formula	space group	system	method	shortest distance between the two O atoms [Å]
Hf3Zr4ON6	P1, #1	distant pair	r2SCAN	4.607